DFT results

Si3Ge2Sn (#156) by PW91 => average DOS within approximately ±0.2 eV of the Fermi level 0.055 states/eV per atom
ordered Si0.5Ge0.25Sn0.25 (#160), +1.6% uniaxial strain along [1-100] by GFN1-xTB (tight binding) => V/N 25.2 Å³/atom
Ni2CuInSb (#156) by MACE-MPA-0 (machine-learned potential) => G_VRH 45.27 GPa, Hill Young's modulus E_H 118.6 GPa, elastic tensor component C11 170.8 GPa, elastic tensor component C12 92.89 GPa, elastic tensor component C13 51.88 GPa, elastic tensor component C33 199.7 GPa
NiW2 (#225) by r²SCAN => V/N 15.6 Å³/atom
tetragonal CsReO4 (#141) by r²SCAN (remark: doubtful) => directionally averaged hole effective mass (harmonic mean) 4.207 m₀
YAlO3 (#160) by PBEsol => mass per unit volume 4.485 g/cm^3, average nearest-neighbor distance 2.004 Å, a-axis length 3.406 Å, length of lattice vector c 36.25 Å, average distance from the Y site to the atoms in its nearest-neighbour shell 2.193 Å; vs measured: YAlO3 (orthorhombic perovskite, Pnma): density 5.35 g/cm³
ordered LiCl0.8Br0.2 (#139), at 16 GPa by PBEsol => directionally averaged hole effective mass (harmonic mean) 0.711 m₀
TaNi6Ge3Si3 (P-6m2) by PBE (remark: doubtful: it includes the strain energy of another functional's geometry) => ΔH_f -0.31 eV/atom